Calculated properties

GFN1-xTB (tight binding) gives r-BN (R3m) (-1.5% uniaxial strain along [11-20]) an energy relative to the unstrained cell of 5.136 meV/atom and a uniaxial stress, positive in tension of -11.93 GPa.
r2SCAN gives intermetallic TaW3 (Immm) a lattice constant a of 3.194 Å, a lattice constant b of 4.517 Å, a lattice constant c of 9.051 Å, a density of 18.63 g/cm³, a mean distance to the nearest neighbour of 2.750 Å and a shortest distance from Ta to its first shell of neighbours of 2.766 Å.
HSE06 predicts that L12 TaRh3 (-1.2% [001] uniaxial strain) has a density of states within about 0.2 eV of the Fermi level of 0.334 states/eV per atom, a mean Fermi velocity of 7.017 10⁵ m/s, an energy relative to the unstrained cell of 2.427 meV/atom and a uniaxial stress, positive in tension of -4.347 GPa.
r2SCAN predicts that La2AsTe (P4/mmm) has a lattice constant a of 4.491 Å, a lattice constant c of 6.340 Å, a density of 6.239 g/cm³ and a mean distance to the nearest neighbour of 3.170 Å.
r2SCAN predicts that intermetallic SrAgZn2Al (Imm2) has a lattice constant a of 4.355 Å, a lattice constant b of 4.359 Å, a lattice constant c of 11.12 Å, a density of 5.559 g/cm³ and a mean distance to the nearest neighbour of 2.741 Å.
SevenNet-0 (machine-learned potential) gives Zr2TiGeO8 (Pmmm) a volume of 12 Å³ per atom.
TPSSh gives Na3As-type trisodium phosphide a theoretical smallest direct gap of 1.019 eV.
HSE06 predicts that InScCu2O2Te2 (P4mm) (under an applied pressure of 5 GPa) has a theoretical band gap of 0.0 eV.